First-principles data

tetragonal PbTiO3 [P4mm], +1.5% uniaxial strain along [110] by PBEsol on HSE06 bands + SOC → hole mobility μh at room temperature (averaged over directions) 68.05 cm2/V·s, μh along the stress axis at room temperature 83.90 cm2/V·s, mean transverse hole mobility μh (⊥ loading axis, T = 300 K) 60.12 cm2/V·s
AlGaN₂ [P-4m2, no. 115] by PBEsol on HSE06 bands + SOC (remark: doubtful) → hole mobility μh at room temperature (averaged over directions) 48.92 cm2/V·s, μh (⊥ c, 300 K) 55.69 cm2/V·s, μh,c (300 K) 35.38 cm2/V·s, in-plane averaged hole mobility μh (strained plane, T = 300 K) 55.69 cm2/V·s, mobility of holes along the normal to the strained plane at room temperature 35.38 cm2/V·s [measured: Al0.5Ga0.5N (alloy, wurtzite, P63mc): hole mobility 2.7 cm²/(V s) (film, 2.2e+17 carriers per cm³, p-type, Mg-doped, on AlN/sapphire template)]
half-Heusler PtTiGe [F-43m, no. 216], under 10 GPa pressure by PBEsol on HSE06 bands + SOC → hole mobility μh at room temperature (averaged over directions) 92.08 cm2/V·s
AlGa₃P₄ [P-4m2, no. 115], +1.5% isotropic strain within the (001) plane by PBEsol on HSE06 bands + SOC → hole mobility μh at room temperature (averaged over directions) 350.2 cm2/V·s, in-plane averaged hole mobility μh (strained plane, T = 300 K) 293.9 cm2/V·s, mobility of holes along the normal to the strained plane at room temperature 462.9 cm2/V·s
wurtzite BeS, -1.5% isotropic strain within the (11-20) plane by PBEsol on HSE06 bands + SOC → hole mobility μh at room temperature (averaged over directions) 242.6 cm2/V·s, in-plane averaged hole mobility μh (strained plane, T = 300 K) 287.0 cm2/V·s, mobility of holes along the normal to the strained plane at room temperature 153.7 cm2/V·s
ZnSiN₂ [R3m, no. 160], under 10 GPa pressure by PBEsol on HSE06 bands + SOC (remark: doubtful) → hole mobility μh at room temperature (averaged over directions) 60.24 cm2/V·s, μh (⊥ c, 300 K) 82.86 cm2/V·s, μh,c (300 K) 14.99 cm2/V·s
SnC [P42/mnm] by PBEsol on HSE06 bands + SOC (remark: doubtful) → hole mobility μh at room temperature (averaged over directions) 171.9 cm2/V·s, μh (⊥ c, 300 K) 197.1 cm2/V·s, μh,c (300 K) 121.3 cm2/V·s
wurtzite BeSe, +3% isotropic strain within the (11-20) plane by PBEsol on HSE06 bands + SOC → hole mobility μh at room temperature (averaged over directions) 235.7 cm2/V·s, in-plane averaged hole mobility μh (strained plane, T = 300 K) 127.1 cm2/V·s, mobility of holes along the normal to the strained plane at room temperature 453.0 cm2/V·s
wurtsalt ZnZrN2 [P3m1] by PBEsol on HSE06 bands + SOC → hole mobility μh at room temperature (averaged over directions) 109.8 cm2/V·s, μh (⊥ c, 300 K) 137.7 cm2/V·s, μh,c (300 K) 54.11 cm2/V·s, in-plane averaged hole mobility μh (strained plane, T = 300 K) 137.7 cm2/V·s, mobility of holes along the normal to the strained plane at room temperature 54.11 cm2/V·s
BaS₂ [I4/mcm, no. 140], +0.5% isotropic strain within the (001) plane by PBEsol on HSE06 bands + SOC → hole mobility μh at room temperature (averaged over directions) 25.74 cm2/V·s, in-plane averaged hole mobility μh (strained plane, T = 300 K) 33.91 cm2/V·s, mobility of holes along the normal to the strained plane at room temperature 9.408 cm2/V·s
Al₂PAs [R3m, no. 160] by PBEsol on HSE06 bands + SOC (remark: doubtful) → hole mobility μh at room temperature (averaged over directions) 233.1 cm2/V·s, μh (⊥ c, 300 K) 316.4 cm2/V·s, μh,c (300 K) 66.55 cm2/V·s, in-plane averaged hole mobility μh (strained plane, T = 300 K) 316.4 cm2/V·s, mobility of holes along the normal to the strained plane at room temperature 66.55 cm2/V·s
AlAuHf [F-43m, no. 216], +0.5% isotropic strain within the (001) plane by PBEsol on HSE06 bands + SOC (remark: doubtful) → hole mobility μh at room temperature (averaged over directions) 41.85 cm2/V·s, in-plane averaged hole mobility μh (strained plane, T = 300 K) 40.45 cm2/V·s, mobility of holes along the normal to the strained plane at room temperature 44.64 cm2/V·s
InAlPAs [R3m], +3% biaxial strain in the (0001) plane by PBEsol on HSE06 bands + SOC (remark: doubtful) → hole mobility μh at room temperature (averaged over directions) 150.4 cm2/V·s, mobility of holes along the normal to the strained plane at room temperature 323.1 cm2/V·s
IrLiSe₂ [P-3m1, no. 164] by PBEsol on HSE06 bands + SOC → hole mobility μh at room temperature (averaged over directions) 80.52 cm2/V·s, μh (⊥ c, 300 K) 92.39 cm2/V·s, μh,c (300 K) 56.79 cm2/V·s
MoN₂ [P6₃/mmc, no. 194], +2.4% strain applied along the [1-100] axis by PBEsol on HSE06 bands + SOC → hole mobility μh at room temperature (averaged over directions) 5878 cm2/V·s, μh along the stress axis at room temperature 5608 cm2/V·s, mean transverse hole mobility μh (⊥ loading axis, T = 300 K) 6013 cm2/V·s
B₃NP₂ [Imm2, no. 44], +1.5% strain applied along the [010] axis by PBEsol on HSE06 bands + SOC (remark: doubtful) → hole mobility μh at room temperature (averaged over directions) 705.9 cm2/V·s, mean transverse hole mobility μh (⊥ loading axis, T = 300 K) 939.4 cm2/V·s